Simulation summary

Compound & Symmetry & System & Functional & Remark & Result & expt. \\
\hline
LiZn2Ga & #59 & - & DFT (r2SCAN) & - & bulk modulus 60 GPa & - \\
ordered In0.4375Ga1.5Al0.0625O3 & #8 & - & B3LYP & - & volume 12.0 A^3/atom & - \\
CaGd4O7 & #2 & O self-interstitial & DFT (r2SCAN) & - & interstitial oxygen binding energy -0.30 eV; volume change on inserting one O atom 2.6 Å³; O-induced change in net cell magnetic moment (one atom added) 0.00 μ_B & - \\
In2TeSe2 & #109 & - & DD-r²SCANH with spin-orbit coupling & - & DD-r2SCANH minimum direct gap minus fundamental gap 0.00 eV & - \\
MnCo4Sn6 & Cm & (10-1) surface & DFT (r2SCAN) & on the Mn side of (10−1), N next to Mn, H to Co & r2SCAN activation energy for dissociation of adsorbed NH3 1.15 eV; r2SCAN NH3(g) dissociative chemisorption barrier 0.16 eV; ETS(NH3 dissociation, r²SCAN) 0.157 eV & - \\
Hf4PdCu & #123 & - & DFT (r2SCAN) & - & bulk modulus 135 GPa & - \\
LiNbO3-type LiUO3 & - & - & DFT (r2SCAN) & - & heat of formation -3.19 eV/atom & formation enthalpy -1522.3 kJ/mol (298.15 K, solution calorimetry) \\
ordered LiTa0.125Nb0.875O3 & #146 & (10-11) face, different surface termination & DFT (r2SCAN) & - & surface energy 0.93 J m⁻² & - \\
Y2Ta3Si4 & #14 & - & DFT (r2SCAN) & - & volumetric mass density 8.65 g cm⁻³; formation energy ΔEcp relative to the most competing phases -43 meV per atom; cohesive energy (E_coh) 6.45 eV/atom; DOS(EF) 0.42 per eV per atom & - \\
MgAuZn2 & #186 & - & DFT (PBEsol) & - & volumetric mass density 8.74 g cm⁻³; formation energy ΔEcp relative to the most competing phases -13 meV per atom; DOS(EF) 0.23 per eV per atom & - \\
ZrW2O8 & P-3m1 & - & rev-vdW-DF2 & - & heat of formation -2.58 eV/atom & - \\
ThCr2Si2-type LaIr2Si2 & - & - & DFT (r2SCAN) & - & elongation of the Wulff polyhedron 1; flatness of the Wulff construction 1.253; largest {hkl} Wulff area fraction 28 %; area-weighted mean surface energy from the Wulff construction 1.63 J m⁻²; 5 nm particle formation energy -0.898 eV/atom; degree of sphericity of the equilibrium crystal habit 0.95 & - \\
Nb5Ge3B & #193 & (11-20) face & DFT (r2SCAN) & - & vacuum work function 4.48 eV & - \\
Zr2MoN2 & #129 & - & DFT (r2SCAN) & - & shear modulus 155 GPa; Young's modulus 388 GPa & - \\
Hf2Ti3C4 & #12 & (001) face & DFT (r2SCAN) & - & surface energy 2.34 J m⁻² & - \\
CuVO3 & #15 & - & DD-RSH-CAM with spin-orbit coupling & - & computed band-gap energy 2.22 eV & - \\
Ta3SiN & #63 & - & DFT (r2SCAN) & - & bulk modulus 266 GPa & - \\
trivanadium pentoxide & #13 & - & r²SCAN+U & - & heat of formation -2.52 eV/atom & formation enthalpy -1933 kJ/mol (298 K) \\
K2In2B2P4O16(OH)2 & #2 & - & DFT (r2SCAN) & - & volumetric mass density 3.42 g cm⁻³; formation energy ΔEcp relative to the most competing phases -17 meV per atom; cohesive energy (E_coh) 5.24 eV/atom & - \\
Ca2Pd2Si & #15 & - & r²SCAN+rVV10 & - & volume 20.5 A^3/atom & - \\
Bi2SeS2 & #166 & - & r²SCAN+rVV10 & no self-trapped carrier was found & energy gain on self-trapping of an excess electron 0.00 eV; electron self-trapping energy at a metal or metalloid site 0.00 eV & - \\
La12Ni23Rh36Au & #187 & - & DFT (r2SCAN) & - & heat of formation -0.36 eV/atom & - \\
Ti5Si4 & #62 & (101) face & DFT (r2SCAN) & - & vacuum work function 4.11 eV & - \\
Ag24S8ClF7 & #146 & - & DFT (r2SCAN) & - & magnetization M 0.00 μB/atom & - \\